A zinc-on-boron substitution in GaBNSb (R3m) (substituted fraction x = 1/7) was studied in DFT-LDA (remark: doubtful: it includes the strain energy of another functional's geometry), where its ΔE_sub equals 1.0 eV.

Within GGA-PBE, a substitutional iodine dopant in trigonal tellurium (P3_221) (substituted fraction x = 1/27) is found to have a ΔE_sub of 0.2 eV.

Within PBEsol+D3(BJ), a gallium-on-silicon substitution in Cs2SiSe4 (P-1) (substituted fraction x = 1/4) (remark: doubtful: it includes the strain energy of another functional's geometry) is found to have a ΔE_sub of 0.9 eV.

Within PBE+D3, a sulfur-on-nitrogen substitution in In2NAs (P3m1) (substituted fraction x = 1/9) (remark: doubtful: it includes the strain energy of another functional's geometry) is found to have a ΔE_sub of -2.2 eV.